Formula & Symmetry & Theory & Mass density [g cm⁻³] & Signed distance to the hull of all other phases (positive above) [meV/atom] & Cohesive energy [eV/atom] & Fermi-level density of states [per eV per atom] & lab value \\
\hline
Ir5In2GeB2 & P4/mbm, #127 & r2SCAN & 15.56 & 146 & 5.82 & 0.34 & - \\
Nb3Os & Fm-3m, #225 & r2SCAN & 11.65 & 17 & 7.15 & 0.46 & Nb3Os (Pm-3n): density 11.59 g/cm³ \\